Simulation summary

* tetragonal Ti4Co5Pt (P4/mmm), +1% biaxial strain in the (001) plane: PBE density of states within about 0.2 eV of the Fermi level 0.968 states/eV per atom, mean in-plane stress, positive in tension 3.000 GPa
* rhombohedral Rb4PtPdF12 (R-3m), at 6 GPa: r2SCAN theoretical band gap 2.11 eV
* orthorhombic SnSi2O6 (C222): SevenNet-l3i5 (machine-learned potential) volume 16.5 Å³/atom
* WMoTe4, sheet, +2% biaxial strain in its plane: PBEsol ionization energy 4.88 eV